| crystal | symmetry | case | observed | theory | remark | surface energy [J/m2] |
|---|---|---|---|---|---|---|
| RuNi (101) surface | P4/mmm, tetragonal | 4.2-Å-thick slab | - | SevenNet-l3i5 (machine-learned potential) | - | 1.61 |
| ordered HgS$_{0.5}$Se$_{0.25}$Te$_{0.25}$ (010) surface | Cm, monoclinic | 4.3-Å-thick slab | - | DFT-LDA | doubtful: it includes the strain energy of another functional's geometry | 0.35 |
| CoNi2Cu | Pmm2 | (110) surface, 6.0 Å film | - | GGA-PBEsol | - | 2.14 |
| alpha-vanadia (010) surface | - | 17.3-Å-thick slab | - | SevenNet-0 (machine-learned potential) | - | 0.55 |
| AlAg (11$\bar{2}$0) surface | R$\bar{3}$m, rhombohedral | 8.8-Å-thick slab | - | PET-OMat-S (machine-learned potential) | - | 0.83 |
| zinc blende cadmium(II) telluride (110) surface | F$\bar{4}$3m, cubic | 13.6-Å-thick slab | - | revPBE+D3 | doubtful: it includes the strain energy of another functional's geometry | 0.41 |
| Zr$_2$MgO$_5$ (001) surface | Cmcm, orthorhombic | 5.2-Å-thick slab | - | GGA-PBEsol | - | 1.68 |
| AlIn$_2$PAs$_2$ (010) surface | Cm, monoclinic | 8.4-Å-thick slab | - | RPBE+D3 | doubtful: it includes the strain energy of another functional's geometry | 0.69 |
| ordered ZnS$_{0.5}$Se$_{0.5}$ (11$\bar{2}$0) surface | P3m1, trigonal | 7.8-Å-thick slab | - | DFT-LDA | doubtful: it includes the strain energy of another functional's geometry | 0.50 |
| NiPtCo (001) surface | P2/m, monoclinic | 6.4-Å-thick slab | - | EAM (force field) | - | 2.55 |
| NaCl-type sodium iodide (110) surface | - | 11.3-Å-thick slab | - | r²SCAN | - | 0.25 |
| wurtzite magnesium monoxide (10$\bar{1}$0) surface | - | 14.3-Å-thick slab | MgO (Fm-3m): mean surface energy 1 J/m² (298 K) | SevenNet-0+D3(BJ) (machine-learned potential) | - | 1.63 |
| WZ gallium monoarsenide (11$\bar{2}$0) surface | - | 12.0-Å-thick slab | GaAs (F-43m): surface energy 0.73 J/m² (single crystal, (110) face, indentation bend fracture) | GGA-PBE | doubtful: it includes the strain energy of another functional's geometry | 0.49 |
| MoN | P63/mmc | (11-20) surface, 7.1 Å film | - | GGA-PBE | doubtful: it includes the strain energy of another functional's geometry | 2.35 |
| CsCl-type FeCo (110) surface | - | 5.9-Å-thick slab | - | GGA-PBEsol | - | 2.64 |
| AgIn | C2/m | (100) surface, 9.6 Å film | - | GGA-PBE | - | 0.45 |